First-principles data

| Formula | System | Functional | Remark | Result |
|---|---|---|---|---|
| gas-phase dissociative electron attachment e⁻ + AlMe2(NHtBu) → AlMe2 + NHtBu⁻ | - | B2GP-PLYP-D3(BJ)//ωB97X-D3(BJ) | not checked against measurements | E<sub>th</sub> (thermochemical, 0 K) 3.65 eV |
| the reaction CH3OH* → CH2OH* + H* on Rh(111) precovered with 6.0 CO per nm² | 1.01 nm² cell | r2SCAN+rVV10//rev-vdW-DF2 | the same calculation in rev-vdW-DF2 missed its lab check on clean surfaces' barriers; any barrier to entering the layer is left out; the slab's lower magnetic state isn't used | transition-state energy referenced to the vapour-phase reactant -0.59 eV |
| a-Ga<sub>2</sub>O<sub>3</sub> with interstitial O | site where the 0 charge state forms a peroxide anion, each O coordinated to two Ga, at 1.95 and 2.01 Å for one O and 2.02 and 2.13 Å for the other | HSE06 | a learned potential made the glass; not checked against measurements, and a related check on crystals missed; a single hole may be bound too weakly; one site in one model | U_eff -1.04 eV |
| the reaction Al(N(CH3)2)(dmap)* → Al(dmap)* + N(CH3)2* on Al-terminated θ-CuAl2(001) | dmap: 1-dimethylamino-2-propoxide | harmonic transition-state theory on r2SCAN+rVV10//rev-vdW-DF2 | the same calculation in rev-vdW-DF2 missed its lab check on barriers; the saddle has no imaginary mode on a rigid slab | log10 of the forward rate constant in s⁻¹ at 200 °C 4.6; log10 of the forward rate constant in s⁻¹ at 300 °C 6.2; log10 of the forward rate constant in s⁻¹ at 400 °C 7.3; log10 k<sub>b</sub> (s⁻¹ per site, unit coverages) at 300 °C 5.7 |
| amorphous InGaZnO_x (In/Ga/Zn molar ratio 3/1/2) | O atom (bonded to 1 In, 1 Ga and 2 Zn; 2.62 Å from the defect) at interstitial H (charge -1; as H on metal; nearest metals Zn at 1.7 Å, Ga at 1.8 Å, In at 2.6 Å, Ga at 3.2 Å and Zn at 3.2 Å) | HSE06 on r2SCAN geometries | such values missed their lab check; a learned potential made the glass; usually not the lowest form at this charge | nuclear quadrupole coupling constant C_Q of ¹⁷O 2.89 MHz |
| beta-Si<sub>3</sub>N<sub>4</sub> | pair made of C incorporated on the Si sublattice and Ge incorporated on the Si sublattice, charge -1, C1 symmetry, atom: the defect's C, with 3 N as neighbours | r2SCAN | the defect has a further local mode, which wasn't calculated | on-site force constant along the stiffest axis (all other atoms fixed) 38.4 eV/Å²; on-site force constant along the intermediate principal axis (all other atoms fixed) 37.6 eV/Å²; lowest eigenvalue of the single-atom Hessian (all other atoms frozen) 7.10 eV/Å² |
| amorphous InGaZnO_x (In/Ga/Zn molar ratio 1/1/4) | O atom (bonded to 2 In and 2 Zn at 2.01 to 2.17 Å), pristine, quenched model 3 | HSE06 on r2SCAN geometries | such values missed their lab check; a learned potential made the glass | nuclear quadrupole coupling constant C_Q of ¹⁷O -3.70 MHz |
| amorphous HfO<sub>2</sub> surface with an OH density of 6.7 nm⁻² | tetrakis(dimethylamido)hafnium adsorbed on a full inhibitor layer of (dimethylamino)trimethylsilane (bound by SiMe3(NMe2) + H* → SiC3H9* + C2H7N; 2.5 per nm²), 1.19 nm² supercell | optB88-vdW//r2SCAN+rVV10 | not checked against measurements; one patch of a glass that a learned potential made | non-dissociative adsorption energy (negative if bound) -1.22 eV |
| gaseous HfCl2I⁺ | singlet, cation of: dichloroiodohafnium | ωB97X-D3(BJ) | - | Hf Hirshfeld charge 0.96 e; q<sub>Hirshfeld</sub> per Cl atom -0.04 e; I Hirshfeld charge 0.11 e |
| *Al(C<sub>2</sub>H<sub>5</sub>)<sub>3</sub>I → *Al(C<sub>2</sub>H<sub>5</sub>)<sub>3</sub> + *I on Al<sub>3</sub>Ta(110) (Al-terminated) | - | RPBE//rev-vdW-DF2 | only an estimate, as no saddle converged | transition-state energy relative to the adsorbed reactant 0.28 eV |
| isolated neutral Cr–Ba atom pair | pair energy minus the sum of the isolated-atom energies, lowest state found | scalar-relativistic MP2 | not checked against measurements; less sure, as one determinant describes the pair poorly | interatomic potential at 1.8 Å 5.487 eV |
| production of OH⁻ plus Nb(OH) by dissociative attachment of a free electron to vapor-phase Nb(OH)<sub>2</sub> | - | CCSD(T)//ωB97X-D3(BJ) | not checked against measurements | E<sub>th</sub> (thermochemical, 0 K) 3.91 eV |
| an isolated pair of neutral Al and Br atoms | lowest electronic state found, relative to the separate atoms | scalar-relativistic ωB97M-V | not checked against measurements | interatomic potential at 1.8 Å -1.795 eV; interatomic potential at 2 Å -3.916 eV |
| amorphous SiO2 of low density | one H2O molecule, at one cell's bottleneck, centred 3.12 Å from the nearest atom of the undisturbed glass, closest contact H to O 2.25 Å | transition-state theory on r2SCAN+rVV10 | not checked against measurements; the glass is a bond-switching model; may hold only below about 10^5 Pa; a lower path may be missing; uncertain by an order of magnitude or more; a real film may be far more permeable | base-10 logarithm of the gas permeability of that cell in mol/(m·s·Pa) at 25 °C in the dilute limit -10.2 |
| CHNH(ads) → CNH(ads) + H(ads) on CoSi<sub>2</sub>(110) with mixed Co/Si termination | - | rev-vdW-DF2 | not checked against measurements | energy of reaction with all species adsorbed separately 0.81 eV |
| a single Mo adatom on monolayer MoSe2 | - | r2SCAN+rVV10 | this method missed its lab check on metal adatoms; functionals disagree on its spin | atomic adsorption energy with respect to the isolated atom (negative means binding) -0.966 eV |